Q: What does MS-PBEl give for triclinic C<sub>3</sub>Cu<sub>2</sub>S<sub>3</sub> (P-1, no. 2) (remark: doubtful: the average over energy may be far from the value at the Fermi level itself, and can even change the other way)?
A: The electronic density of states near the Fermi level (within about 0.4 eV) is 0.189 states/eV per atom.

Q: What does HISS give for Si substituting for Ge in PuGe3 (Pm-3m) (4.17% Si) (remark: not the ground state; doubtful: the cells may be in different spin or electronic states, so their differences needn't come from the stated change)?
A: The electronic density of states near the Fermi level (within about 0.4 eV) is 0.408 states/eV per atom, the spin polarisation near the Fermi level is 0.32 %, the M<sub>tot</sub> per cell is 38.53 Bohr magnetons and the max. atomic spin moment m<sub>s</sub> is 4.701 Bohr magnetons.

Q: What does optB86b-vdW give for tetragonal SiTaV (P4/nmm, no. 129)?
A: The electronic density of states near the Fermi level (within about 0.4 eV) is 0.562 states/eV per atom.

Task: estimate the BEEF-vdW result for P<sub>Ge</sub> in hexagonal GeSc<sub>2</sub>Te (P6<sub>3</sub>/mmc, no. 194) (substituted fraction x = 1/8).
Answer: electronic density of states near the Fermi level (within about 0.4 eV) 0.313 states/eV per atom

Task: estimate the MS-B86bl result for Tl<sub>Al</sub> in cubic Al<sub>3</sub>Fe<sub>2</sub>Si (Fd-3m, no. 227) (substituted fraction x = 1/12).
Answer: electronic density of states near the Fermi level (within about 0.4 eV) 0.534 states/eV per atom

Q: What does DFT-HSE06 give for Ga substituting for In (site 1 of 2) in InSb-IV (Cmcm) (1 in 12) (remark: doubtful)?
A: The electronic density of states near the Fermi level (within about 0.4 eV) is 0.276 states/eV per atom.

Task: estimate the HISS result for B<sub>C</sub> in hexagonal AuCZr<sub>2</sub> (P6<sub>3</sub>/mmc, no. 194) (substituted fraction x = 1/8).
Answer: electronic density of states near the Fermi level (within about 0.4 eV) 0.562 states/eV per atom

Q: What does r2SCAN+D3(BJ) give for As<sub>S</sub> (site 4 of 4) in triclinic S<sub>2</sub>Se<sub>2</sub>VW (P1, no. 1) (substituted fraction x = 1/8) (remark: doubtful: the cell may not be fully relaxed)?
A: The electronic density of states near the Fermi level (within about 0.4 eV) is 0.556 states/eV per atom.

Q: What does HSE12s give for neutral V<sub>In</sub> in tetragonal As<sub>2</sub>In<sub>4</sub>NP (P-42m, no. 111) (simulation box of 32 atoms)?
A: The electronic density of states near the Fermi level (within about 0.4 eV) is 0.283 states/eV per atom.

Task: estimate the DFT-PBEsol result for neutral Pt<sub>Al</sub> (5-fold site) in tetragonal Al<sub>6</sub>PtSr (P4/mmm, no. 123) (simulation box of 32 atoms).
Answer: electronic density of states near the Fermi level (within about 0.4 eV) 0.327 states/eV per atom

Task: estimate the DFT-r2SCAN result for Zr substituting for Hf in ScHf2B6 (P-31m) (1 in 12).
Answer: electronic density of states near the Fermi level (within about 0.4 eV) 0.164 states/eV per atom

Q: What does DFT-r2SCAN give for neutral V<sub>Pt</sub> in trigonal F<sub>9</sub>PdPt<sub>2</sub> (P321, no. 150) (simulation box of 36 atoms) (remark: doubtful: a missing or small moment may come from starting with too little spin, or none)?
A: The electronic density of states near the Fermi level (within about 0.4 eV) is 0.488 states/eV per atom.